First-principles data

Calculations on the impurity-diffusion jump of one chromium atom into a neighboring ruthenium vacancy in Ru (space group P6_3/mmc) (2.64 Å hop along (0.33, 0.67, 0.5) in fractional coordinates) with r2SCAN (remark: not checked against measurements) yield an energy barrier of 1.31 eV.

Calculations on an O atom (bonded to 1 In, 2 Ga and 1 Zn; 3.83 Å from the defect) at an O vacancy holding one H (charge -1; as H on metal; the missing O was bonded to 1 In, 1 Ga and 1 Zn; nearest metals In at 1.8 Å, Zn at 1.9 Å, Ga at 2.1 Å, In at 2.7 Å and In at 3.5 Å) in amorphous InGaZnO4 with LAK on r2SCAN geometries (remark: such values missed their lab check; a learned potential made the glass; it may ionize in a larger cell; metals trap two of the electrons, and in HSE06 such forms are almost never as stable as charge +1) yield a quadrupole coupling C_Q of ¹⁷O of -2.89 MHz.

With ωB97M-V//ωB97X-D3(BJ), we obtain for the gas-phase dissociative electron attachment e⁻ + InH2F → InH2⁻ + F (remark: not checked against measurements) a thermochemical threshold energy at 0 K of 3.74 eV.

Calculations on a Cl atom (bonded to 3 Mo of the surface; one of 2 alike) of reacted BCl3 (split into BCl (on Mo) and 2 × Cl (on Mo)) on bare Mo(110) (coverage 0.89 per nm²) with r2SCAN ΔSCF on r2SCAN+rVV10 geometries (remark: its lab check passed, but had no case like this; other products may be lower) yield a core-level Cl 2p3/2 binding energy (from the Fermi level, calibrated to one measured line) of 199.36 eV.

With B2GP-PLYP-D3(BJ)//ωB97X-D3(BJ), we obtain for the gas-phase dissociative ionization e⁻ + Ir(hfac)(CO) → Ir(CO) + hfac⁺ (rearranged) + 2 e⁻ (hfac: hexafluoroacetylacetonato) (remark: not checked against measurements) a thermochemical threshold energy at 0 K of 13.87 eV.

Calculations on P21/c Hf0.5Zr0.5O2 with 12.5% of the cations replaced by In and 12.5% by Ta (no applied stress, one SQS realization with cell contents Hf12Zr12In4Ta4O64) with r2SCAN+rVV10 (remark: not checked against measurements) yield an energy relative to the polar Pca21 phase of -27.7 meV per formula unit.

With r2SCAN ΔSCF on r2SCAN+rVV10 geometries, we obtain for a surface Si atom (bonded to 3 N, and to O of the adsorbate; 1.6 Å below the adsorbate-free surface's top heavy atom) beside adsorbed atomic O on bare (0001) β-Si3N4 (θ = 0.67 nm⁻²) (remark: its lab check passed, but had no case like this; the surface is metastable, as it has a lower form; a bond of the surface opens) a core-level Si 2p3/2 binding energy (from the vacuum level of the adsorbate-free surface, calibrated to one measured line) of 107.49 eV, a core-level Si 2p3/2 binding-energy shift (relative to the substrate's own line) of 0.68 eV, an initial-state part of the Si 2p3/2 shift (relative to the substrate's own line) of 0.54 eV and a final-state (screening) part of the Si 2p3/2 shift (relative to the substrate's own line) of 0.14 eV.

Calculations on a freestanding 4.05 nm (110) film of Cu (space group Fm-3m) (32 monolayers) with PBEsol on rescaled r2SCAN geometries (remark: not checked against measurements) yield an excess energy over the bulk crystal (0 K) of 0.066 eV/atom and an excess energy per nominal surface area (0 K) of 1.87 J/m².

With r2SCAN+rVV10, we obtain for the reaction O-H* + Ta(NMe2)5 → O-Ta(NMe2)4* + HNMe2 (Ta(NMe2)5 = pentakis(dimethylamido)tantalum) on TiN(111) with a full monolayer of O at the next-layer N lattice sites and 1/3 ML H bonded to O (0.93 nm² supercell) (remark: this method missed its lab check on barriers; from a constrained structure, not a true saddle) an activation barrier (from the adsorbed state) of 1.46 eV and a transition-state energy (relative to the separated reactants) of 0.34 eV.

Calculations on the gas-phase reaction Zr(OMe)4(NMe3) → Zr(OMe)4 + NMe3 with a collision-limit estimate on r2SCAN-D4//PBE0-D3(BJ) (remark: not checked against measurements) yield a log10 of an upper bound on the high-pressure rate constant in s⁻¹ (200 °C) of 9.6, a log10 of an upper bound on the high-pressure rate constant in s⁻¹ (300 °C) of 10.9 and a log10 of an upper bound on the high-pressure rate constant in s⁻¹ (400 °C) of 11.8.

With ωB97M-V//r2SCAN+rVV10, we obtain for the ligand transfer F* + Hhfac → hfac* + HF, which hands hfac to the added Zr atom (originally bonded to 6 F) on β-ZrF4(100) carrying one extra ZrF4 formula unit (1.54 nm² surface cell) (remark: not checked against measurements; includes a rearrangement after desorption) a desorption energy of the gaseous product of -0.37 eV.

With r2SCAN+rVV10, we obtain for AlN(10-10), with one NH2 on each top Al and one H on each top N, after adsorbing 6.5 HF per nm² (0.93 nm² cell) a mean Bader charge before the modification (surface N bonded to 1 H of the added atoms) of -1.55 e and a mean Bader charge after the modification (surface N bonded to 1 H of the added atoms) of -1.11 e.